Simulation summary

[HSE06] cubic Cs2AgGaF6 in Fm-3m: computed minimum direct band gap = 4.88 eV
[HSE06] rutile-type CaCl2: computed minimum direct band gap = 6.84 eV, theoretical density = 2.13 g/cm^3; vs experimental value: CaCl2 (Pnnm): band gap 10.5 eV (single crystal, XPS and quantum yield); CaCl2 (hydrophilite, Pnnm): density 2.15 g/cm³
[HSE06] rhombohedral CsAsF6 in R-3: computed minimum direct band gap = 8.40 eV
[HSE06] monoclinic K2TiS2F2 in C2/m: computed minimum direct band gap = 1.73 eV